{"compound": "Mo4S5Se3", "space_group": "No. 156", "system": "Fe_Mo (site 3 of 4), 1 in 12", "method": "PET-OMat-S+D3(BJ) (machine-learned potential)", "substitutional energy [eV]": 2.38}
{"compound": "Ti3Co3Ge2Si", "space_group": "No. 143", "system": "Pb_Ge (next to 6 Co and 3 Ti), 1 in 6", "method": "DFT (LDA)", "remark": "doubtful: it includes the strain energy of another functional's geometry", "substitutional energy [eV]": 2.22}
{"compound": "Sb2S3", "space_group": "No. 166", "system": "Cl_S (6-fold site), under -0.5% of biaxial strain in the (0001) plane, 1 in 21", "method": "MACE-MPA-0+D3(BJ) (machine-learned potential)", "substitutional energy [eV]": -0.34}
{"compound": "GeSi5", "space_group": "Cm", "system": "As substituting for Si (site 1 of 10), 1 in 30", "method": "DFT-r2SCAN", "remark": "doubtful", "substitutional energy [eV]": 0.36}
{"compound": "TiW3C2N2", "space_group": "P3m1", "system": "P substituting for C (next to 6 W), 1 in 8", "method": "PET-OMAD-S (machine-learned potential)", "substitutional energy [eV]": 1.78}
{"compound": "Sc2InAlO6", "space_group": "No. 146", "system": "Pb_Al, 1 in 4", "method": "DFT (LDA)", "remark": "doubtful: it includes the strain energy of another functional's geometry", "substitutional energy [eV]": 6.83}
{"compound": "Hf3ZrO8", "space_group": "No. 38", "system": "Y_Hf (site 1 of 2), 1 in 6", "method": "DFT-PBE", "substitutional energy [eV]": 2.10}
{"compound": "ScAlN2", "space_group": "No. 164", "system": "Ti_Sc (site 1 of 2), 1 in 12", "method": "r2SCAN+rVV10", "substitutional energy [eV]": 0.21}